DFT results

When the reaction O-H* + Ru(EtCp)(dmpd) → O-Ru(EtCp)* + Hdmpd (first ligand exchange; dmpd = 2,4-dimethylpentadienyl) on hydroxyl-covered α-Al2O3(0001) surface bearing 15.3 bridging OH groups nm⁻² (1.37 nm² slab cell) is calculated with r²SCAN+rVV10 (remark: the saddle covers only part of the step), the ZPE(TS) − ZPE(adsorbed state) is -0.06 eV and the zero-point vibrational contribution to the energy of the activated complex, relative to the separated reactants is -0.05 eV.
We ran r²SCAN with half a core hole on an O atom (neighbours In at 2.06 Å (which has 5 O), In at 2.08 Å (6 O), In at 2.10 Å (6 O)) in amorphous InGaZnO_x (In/Ga/Zn molar ratio 3/1/2) (sample from quench run 4, no defects, structurally rearranged to lower energy, line broadening of 1 eV, absolute energy scale set by the measured peak of ZnO) (remark: not checked against measurements; a learned potential made the glass) and found that its X-ray absorption cross-section σ at O K-edge peak 1 of 3 is 0.90 Mb, its absolute height of the 2nd of 3 peaks in the oxygen K-edge absorption spectrum is 1.08 Mb and its O K-edge XANES peak cross-section (peak 3 of 3) is 0.85 Mb.
We ran r²SCAN on r²SCAN+rVV10 geometries on a free-standing (101) film of 8 cation layers cut from polar orthorhombic (Pca21) Hf0.5Zr0.5O2 (polar axis c, Hf and Zr in alternate planes, with 1 × (F⁻ added on the positive face and H⁺ added on the negative face) per 37 Å² cell) (remark: not checked against measurements) and found that its surface energy σ (mean of both faces, relative to the crystal and free HF at 0 K) is 1.1 J/m², its ΔE vs. bulk m-phase (P21/c) and free HF at 0 K is 384.1 meV per cation, its E_rel of the parent crystal (reference: bulk monoclinic P21/c) is 54.6 meV per cation and its ΔE per surface charge pair added by HF uptake, vs. the bare slab (negative if favorable) is -3.691 eV.
When a single Ru adatom at a B step (with a triangular microfacet) of Ru(0001), with Mg in every third edge site is calculated with transition-state theory on PBEsol (remark: the same calculation in r2SCAN+rVV10 missed its lab check on barriers; the adatom is metastable, as it's lower once it enters or rearranges the surface; functionals disagree on its spin; the added element's arrangement is assumed), the rate constant k(25 °C) per path for terrace hops is 0.14 s⁻¹, the rate constant k(100 °C) per path for terrace hops is 67 s⁻¹, the rate constant k(250 °C) per path for terrace hops is 78000 s⁻¹ and the rate constant k(400 °C) per path for terrace hops is 3.9e+06 s⁻¹.
When the reaction [C7H5O]* + Mo(CO)6 → [C7H5O]Mo(CO)5* + CO at a full inhibitor layer of benzaldehyde (bound by benzaldehyde → C7H5O* + ½ H2; 2.0 per nm²) on bare W(110) (1.48 nm² cell) is calculated with rev-vdW-DF2//r²SCAN+rVV10 (remark: not checked against measurements), the saddle-point energy relative to the isolated reactants is 0.97 eV, the energy barrier with respect to the adsorbed state is 1.35 eV, the adsorbed-product state energy with respect to the isolated reactants is 0.31 eV and the reaction energy from the separated reactants to the separated products is 0.47 eV.
We ran rev-vdW-DF2 on adsorbed SiIN(CH3)2 on Si–Ti-terminated C54-TiSi2(131) (lattice constants ordered a < b < c) (remark: this method missed its lab check; a bond is so stretched that an adsorbate may be little more than its pieces; some starts fell apart, so it may be short-lived) and found that its formation energy against CH4(g), NH3(g), SiH4(g), HI(g) and H2(g) is -1.93 eV.
When substitutional B on the P site (BP) in cubic gallium phosphide is calculated with DD-RSH-CAM, the nearest-neighbour distance dNN of B (neighbour: Ga), charge 0 is 2.07 Å, the off-center displacement of B (charge state 0) is 0.09 Å, the nearest-neighbour distance dNN of B (neighbour: Ga), charge -1 is 2.08 Å, the off-center displacement of B (charge state -1) is 0.04 Å, the nearest-neighbour distance dNN of B (neighbour: Ga), charge -2 is 2.07 Å and the off-center displacement of B (charge state -2) is 0.03 Å.
When electron-impact dissociative attachment of IrH2 gas forming IrH and H⁻ is calculated with B2GP-PLYP-D3(BJ)//ωB97X-D3(BJ) (remark: not checked against measurements), the reaction threshold energy from thermochemistry at 0 K is 2.49 eV.
When the band of the Si-H stretch of SiH bonded to three Si (one mode per cell) at the reacting site before the step Si-H* + SiMe3(NMe2) → Si-SiMe3* + HNMe2 on Si(100)-(2×1), with one H on each dimer atom (1.2 nm² cell) is calculated with rev-vdW-DF2, the harmonic vibrational frequency is 2081 1/cm.
We ran HSE06 (partly with r²SCAN force constants) + T-matrix and Boltzmann transport on C on Ga's site in zinc-blende GaAs [F-43m] (charge -1, no free-carrier scattering, 1e20 defects/cm³) (remark: the same calculation in r2SCAN missed its lab check on dopants that give free carriers; from a small supercell, whose images affect the defect strongly; the force constants are rough) and found that its mean phonon-defect scattering rate at 0.5 THz (mass perturbation only) is 0.0070 ns⁻¹, its mean phonon-defect scattering rate at 1 THz (mass perturbation only) is 0.12 ns⁻¹, its mean phonon-defect scattering rate at 1.5 THz (mass perturbation only) is 0.73 ns⁻¹, its mean phonon-defect scattering rate at 2 THz (mass perturbation only) is 4.0 ns⁻¹, its mean phonon-defect scattering rate at 3 THz (mass perturbation only) is 35 ns⁻¹ and its mean phonon-defect scattering rate at 4 THz (mass perturbation only) is 13 ns⁻¹.
When an unsupported nanowire of diameter 0.81 nm with its axis along [110], made of cubic cobalt monosilicide [P2_13, no. 198] (30 atoms/cell, cell formula Co15Si15) is calculated with r2SCAN, the fractional coordination loss 1 − ⟨Z⟩/Z_bulk of the ideal cut (neighbors within 2.75 Å) is 29 % and the proportion of under-coordinated atoms in the unrelaxed, as-cut geometry is 80 %.
When yttrium-on-aluminum-site plus aluminum monovacancy pair in hexagonal YAl3 [P6_3/mmc, no. 194] is calculated with RPBE + transition-state theory with r²SCAN vibrations (remark: the same calculation in r2SCAN missed its lab check on diffusion in compounds), the log10 of the defect diffusion coefficient along the c axis in cm²/s at 300 °C is -14.0.